Crystal & Theory & K$_0$ [GPa] \\
\hline
Heusler AlCu$_2$Hf & r2SCAN meta-GGA & 149 \\